Computed values

| Compound | Symmetry | Theory | V/N [Å3/atom] |
|---|---|---|---|
| CdZn2O3 | Cm | SevenNet-l3i5 (machine-learned potential) | 13.9 |